Calculated properties

[DFT (r2SCAN)] ZrFeGa5 [P4/mmm] (remark: metallic, and in good metals electrons carry most of the heat): K/G = 1.74, longitudinal wave speed cL = 5.06 km s⁻¹, transverse speed of sound = 2.89 km s⁻¹, Debye velocity = 3.21 km s⁻¹, TD = 378 K, minimum phonon thermal conductivity = 0.94 W m-1 K-1
[DFT (r2SCAN)] Sc4CBi2 [I4/mmm] (remark: metallic, and in good metals electrons carry most of the heat): K/G = 1.82, longitudinal wave speed cL = 4.40 km s⁻¹, transverse speed of sound = 2.48 km s⁻¹, Debye velocity = 2.76 km s⁻¹, TD = 294 K, minimum phonon thermal conductivity = 0.67 W m-1 K-1
[DFT (r2SCAN)] Zr2Cu7 [C2/m] (remark: metallic, and in good metals electrons carry most of the heat): K/G = 2.89, longitudinal wave speed cL = 5.13 km s⁻¹, transverse speed of sound = 2.50 km s⁻¹, Debye velocity = 2.81 km s⁻¹, TD = 349 K, minimum phonon thermal conductivity = 0.98 W m-1 K-1
[r2SCAN+rVV10] C10H8MnN6O4S2 [#2]: K/G = 2.67, longitudinal wave speed cL = 3.74 km s⁻¹, transverse speed of sound = 1.87 km s⁻¹, Debye velocity = 2.09 km s⁻¹, TD = 279 K, minimum phonon thermal conductivity = 0.83 W m-1 K-1